First-principles data

Q: What does HSE06 ΔSCF on r2SCAN+rVV10 geometries give for a C atom (in C2H6N; bonded to 3 H and N; C-N 1.46 Å) of reacted SiMe2(NMe2)2 (split into C4H12NSi (on Hf and O) and C2H6N (on Hf)) on clean m-HfO2(-111) (surface coverage 0.76 nm⁻²) (remark: not checked against measurements; other products may be lower)?
A: The C 1s BE shift referenced to C attached to 3 H and one N in BDMADMS vapor is -0.86 eV.

Q: What does r2SCAN ΔSCF on r2SCAN+rVV10 geometries give for a C atom (bonded to 3 H and S) of intact adsorbed MeSO3H on Mo(110) with one threefold-site O atom per two top-layer Mo atoms (2×1 periodicity) (surface coverage 0.89 nm⁻²) (remark: not checked against measurements; at best metastable, as a reacted form is lower)?
A: The core-level C 1s binding-energy shift (relative to C bonded to 3 H and S in gaseous MeSO3H, after adding the adsorbate-free surface's work function) is -1.25 eV, the initial-state part of the C 1s shift (relative to C bonded to 3 H and S in gaseous MeSO3H, after adding the adsorbate-free surface's work function) is 0.42 eV and the final-state (screening) part of the C 1s shift (relative to C bonded to 3 H and S in gaseous MeSO3H, after adding the adsorbate-free surface's work function) is -1.67 eV.

Task: estimate the RPBE ΔSCF on r2SCAN+rVV10 geometries result for a C atom (bonded to H, 2 C and Ru, and to Ru of the surface; one of 2 alike) of intact adsorbed (benzene)(1,3-cyclohexadiene)ruthenium on adsorbate-free Ru(0001) (surface coverage 0.99 nm⁻²) (remark: not checked against measurements; partly dissociated, with a bond stretched by over 18%; at best metastable, as a reacted form is lower).
Answer: core-level C 1s binding-energy shift (relative to C bonded to H, 2 C and Ru in gaseous Ru(C6H6)(chd), 1.41, 1.42 and 2.21 Å from its heavy neighbours, after adding the adsorbate-free surface's work function) -1.11 eV

Q: What does PBEsol ΔSCF on r2SCAN+rVV10 geometries give for a C atom (bonded to O and 2 C) of intact adsorbed acetone on dehydrated amorphous SiO2 with strained, exposed Si sites and 1.4 free OH/nm² (surface coverage 0.69 nm⁻²) (remark: not checked against measurements; one small patch, and a learned potential made the glass; the surface is metastable, as it has a lower form; at best metastable, as a reacted form is lower; less sure, as electrons probably drifted into a level that the hole pulls down)?
A: The core-level C 1s binding-energy shift (relative to C bonded to O and 2 C in gaseous acetone) is 0.82 eV.

Q: What does PBEsol ΔSCF on HSE06 geometries give for a C atom (bonded to 4 Si at 1.83 to 2.06 Å; 1.8 Å from the defect's centre; 1.1 Å into the 4H-SiC from the interface at the Si face (0001) of 4H-SiC) at a Si dangling bond (backed by three C) (charge +1; 1.0 Å into the 4H-SiC from the interface at the Si face (0001) of 4H-SiC) in a stack of SiO2 on the polar faces of 4H-SiC (model 3) (remark: atoms' shifts narrowly missed their lab check; one small model of the interface)?
A: The C 1s CLS vs. the mean BE inside defect-free 4H-SiC is 1.28 eV, the ΔE_init(C 1s) relative to the mean binding energy inside defect-free 4H-SiC is 1.36 eV and the final-state term of ΔBE(C 1s) vs. avg. BE inside defect-free 4H-SiC is -0.08 eV.

Task: estimate the PBEsol ΔSCF on r2SCAN+rVV10 geometries result for a C atom (bonded to 2 H, and to 3 Ir of the surface) of intact adsorbed CH2 on O-covered Ir(111) (0.25 ML, fcc sites, 2×2) (surface coverage 0.98 nm⁻²) (remark: not checked against measurements; partly dissociated, with a bond stretched by over 18%; at best metastable, as a reacted form is lower).
Answer: C 1s binding energy shift relative to C bonded to 4 H in gas-phase CH4, with the work function of the adsorbate-free surface added -0.68 eV

Q: What does r2SCAN ΔSCF give for the O–C complex (O_i–C_N) in β-Si3N4 (space group P6_3/m) (charge -1, on the N site with 3 Si at 1.73 to 1.74 Å, atom: C with 1 O at 1.49 Å and 3 Si at 1.84 Å, part of the defect) (remark: such values missed their lab check)?
A: The C 1s core-level binding energy shift relative to substitutional C on the Si site in charge state 0 is -5.94 eV, the initial-state C 1s binding-energy shift with respect to the C_Si defect with charge 0 is -5.90 eV and the final-state contribution to the C 1s core-level shift relative to C on the Si site in charge state 0 is -0.04 eV.

Q: What does r2SCAN ΔSCF on r2SCAN+rVV10 geometries give for a C atom (in C12H33HfN4; bonded to 3 H and C; 3.8 Å above the adsorbate-free surface's top heavy atom; one of 3 alike) of reacted Hf(NEtMe)4 (turned into C12H33HfN4 (with H from the slab, on O)) on amorphous Al2O3 with 7.2 OH per nm² (coverage 0.45 per nm²) (remark: not checked against measurements; one small patch, and a learned potential made the glass; the surface is metastable, as it has a lower form; other products may be lower)?
A: The ΔBE(C 1s) vs. C bonded to 3 H and 1 C in Hf(NEtMe)4(g) is 0.00 eV, the initial-state part of the C 1s shift (relative to C bonded to 3 H and C in gaseous Hf(NEtMe)4) is 0.53 eV and the final-state (screening) part of the C 1s shift (relative to C bonded to 3 H and C in gaseous Hf(NEtMe)4) is -0.53 eV.

Q: What does r2SCAN ΔSCF on r2SCAN+rVV10 geometries give for a C atom (in C2H5S; bonded to 2 H, C and S) of reacted EtSH (split into C2H5S (on Si) and H (on Si)) on NiSi(010) (clean surface, Pnma indexing, b = shortest axis) (surface coverage 0.89 nm⁻²) (remark: not checked against measurements; the thin slab distorts; the surface is metastable, as it has a lower form; other products may be lower)?
A: The core-level C 1s binding-energy shift (relative to C bonded to 2 H, C and S in gaseous EtSH, after adding the adsorbate-free surface's work function) is -1.81 eV, the initial-state part of the C 1s shift (relative to C bonded to 2 H, C and S in gaseous EtSH, after adding the adsorbate-free surface's work function) is 1.01 eV and the final-state (screening) part of the C 1s shift (relative to C bonded to 2 H, C and S in gaseous EtSH, after adding the adsorbate-free surface's work function) is -2.82 eV.

Task: estimate the PBEsol ΔSCF on r2SCAN+rVV10 geometries result for a C atom (bonded to 3 H and C; one of 4 alike) of intact adsorbed SiH3(NiPr2) on p(2×2) asymmetric-dimer reconstruction of clean Si(100) (surface coverage 0.85 nm⁻²) (remark: not checked against measurements; at best metastable, as a reacted form is lower).
Answer: ΔEB(C 1s) relative to C coordinated by 3 H and one C in SiH3(NiPr2) gas -0.39 eV

Q: What does RPBE ΔSCF on r2SCAN+rVV10 geometries give for a C atom (in C4H8O; bonded to H, C and O, and to O of the surface) of reacted butanal (turned into C4H9O2 (with OH from the slab, on Ti)) on TiN(111) with a complete O monolayer at the would-be N positions and 1/3 ML of H bound to O (surface coverage 1.08 nm⁻²) (remark: not checked against measurements; an idealized termination; other products may be lower)?
A: The core-level C 1s binding-energy shift (relative to C bonded to H, O and C in gaseous butanal, after adding the adsorbate-free surface's work function) is -2.66 eV.

Q: What does PBEsol ΔSCF on r2SCAN geometries give for the O–O complex (O_i–O_i) in 4H-SiC (4H polytype, charge 0, on the C site with 4 Si at 1.88 to 1.90 Å, atom: C with 2 O at 1.40 to 1.42 Å and 2 Si at 1.85 Å, 1.4 Å from the defect) (remark: such values missed their lab check)?
A: The C 1s XPS chemical shift vs. the equivalent site in the defect-free crystal is 3.09 eV and the C 1s binding energy minus its site-averaged value in the defect-free lattice is 3.06 eV.